DFT-r2SCAN run on a-InGaZnO₄ cooled at a rate of 3 × 10¹² K/s, In atom (bonded to 5 O; 3.51 Å from the defect) at interstitial H (charge -1; as a hydroxyl; nearest metals In at 2.5 Å, In at 2.5 Å, In at 2.7 Å, Zn at 2.8 Å and Zn at 2.8 Å) (remark: such values missed their lab check, which had only other elements; a learned potential made the glass; it may ionize in a larger cell; metals trap two of the electrons, and in HSE06 such forms are almost never as stable as charge +1; includes a lasting rearrangement of the glass; the sign means little, as η is near 1) finished: ¹¹⁵In quadrupole coupling C_Q (eQV_zz/h) = 303 MHz, electric-field-gradient (EFG) asymmetry η = 0.97